Simulation summary

We ran r²SCAN+rVV10 on Cd3GeSe5 (space group C2221) (anion: Se) and found that its energy of hydrolysis to H2Se is 0.41 eV per H₂O.